We ran SevenNet-l3i5 (machine-learned potential) on Cu2PSe4 (I-42m, tetragonal) (remark: without LO-TO splitting) and found that its highest zone-center phonon is 368 cm⁻¹.